Simulation summary

α-quartz SiO2(0001) with 9.7 F per nm², etch step (*O)2SiF2 + H2O(g) → (*O)SiF2(OH) + *OH (H2O breaking the Si-O back bond), 1.44 nm² cell by RPBE//r2SCAN+rVV10 (remark: not checked against measurements) -> reactant adsorption energy (negative if bound) 0.02 eV, reaction energy from separated reactants to product 0.19 eV
otherwise H-covered Si(001)-2×1, reaction C2H2(g) → C2H2* (addition to dangling bonds; one C atom bonds to each site) at the two atoms of one dimer (bare Ge and bare Ge), 2.36 nm² cell by rev-vdW-DF2//r2SCAN+rVV10 (remark: not checked against measurements) -> adsorption energy before reaction (negative if bound) -0.45 eV, reaction energy relative to the separated reactants -1.86 eV
stepped H-covered Si(001)-(2×1) with SB steps of the rebonded type, reaction Ge2H6(g) + H* → GeH3* + GeH4(g) (exchange with a surface group; the molecule's Ge atom gives one of its own H atoms to the leaving group, and takes the surface's) at a surface Si atom that is rebonded to a step, lateral cell area of 4.73 nm² by rev-vdW-DF2//r2SCAN+rVV10 (remark: not checked against measurements) -> adsorption energy before reaction (negative if bound) -0.36 eV, reaction energy with both reactants and products at infinite separation -0.16 eV, E_rxn with the gaseous product still adsorbed, relative to the separated reactants -0.38 eV, E_des of the gaseous product 0.22 eV